According to RPBE//r²SCAN+rVV10, the etch step (*Si)GeH(OH)2 + HCl(g) → *SiH + GeHCl(OH)2(g) (HCl breaking the last Ge-Si back bond) on Si(111) with a single hydrogen atom chemisorbed on each first-layer silicon atom (1.15 nm² cell) (remark: r2SCAN+rVV10 missed its lab check on barriers) has an E_act (adsorbed reactants → TS) of 1.75 eV, a transition-state energy relative to the separated reactants of 1.67 eV and an activation energy of the reverse reaction starting from the adsorbed products of 2.12 eV.

At the r²SCAN on r²SCAN+rVV10 geometries level, a surface Ti atom (bonded to 8 Si, and to Cl and Al of the adsorbate; 0.1 Å above the adsorbate-free surface's top heavy atom) beside reacted AlCl3 (inserted into a surface bond) on pristine (001) facet of C54-type TiSi2 (coverage 0.64 per nm²) (remark: the thin slab distorts; the surface is metastable, as it has a lower form; other products may be lower) shows a ground-state q_Bader(Ti) of 1.33 e and a Ti Bader charge (core-hole state, incl. hole charge) of 0.93 e.

According to scalar-relativistic r²SCAN, an isolated neutral Cu–Cs atom pair (lowest electronic state found, spin-unrestricted) has a ⟨S²⟩(R = 2.4 Å) of 0.00.

According to RPBE + defect scattering theory, AlAu [P2_1/m, no. 11] (cell with β = 92°) (remark: not checked against measurements; this defect holds the excess only below a site fraction of about 8e-03 at 400 °C) has a ρ_0 per at.% excess Au (dilute limit, Al vacancy on the 2e Al site, nearest Au neighbor at 2.59 Å) of 22.4 μΩ-cm.